DFT results

1. step in which adsorbed CH2CCCH2CHC and adsorbed O react to give adsorbed CH2CCCHCHC and adsorbed OH on Ir(211): rev-vdW-DF2 C–H distance in the transition state, breaking bond 1.39 angstrom, TS H···O distance (bond formation) 1.25 angstrom, magnitude of the imaginary frequency at the transition state in the rigid-slab approximation 1415 cm-1, net QTAIM charge on the adsorbate in the transition state -1.25 e, zero-point energy contribution to the forward activation barrier -0.15 eV
2. step in which adsorbed CH2CH and adsorbed O react to give adsorbed C2H2 and adsorbed OH on Ru(10-11): rev-vdW-DF2 C–H distance in the transition state, breaking bond 1.40 angstrom, TS H···O distance (bond formation) 1.37 angstrom, magnitude of the imaginary frequency at the transition state in the rigid-slab approximation 1489 cm-1, net QTAIM charge on the adsorbate in the transition state -1.20 e, zero-point energy contribution to the forward activation barrier -0.15 eV
3. reaction Rh(cod)* → Rh(cyclo[CH2CH2CHCHCH2CHCHCH])* + H* on Rh(111), cod: 1,5-cyclooctadiene: rev-vdW-DF2 C–H distance in the transition state, breaking bond 1.18 angstrom, magnitude of the imaginary frequency at the transition state in the rigid-slab approximation 266 cm-1, net QTAIM charge on the adsorbate in the transition state 0.14 e, zero-point energy contribution to the forward activation barrier -0.12 eV
4. the reaction (CH3)3CN* → CH3C(CH2)(CH3)N* + H* on Mo(111): rev-vdW-DF2 C–H distance in the transition state, breaking bond 1.54 angstrom, magnitude of the imaginary frequency at the transition state in the rigid-slab approximation 835 cm-1, net QTAIM charge on the adsorbate in the transition state -1.35 e, zero-point energy contribution to the forward activation barrier -0.18 eV